Calculated properties

r²SCAN gives Ga$_{3}$N$_{5}$W in P2$_{1}$, No. 4 a volume per atom of 13.0 Å3/atom.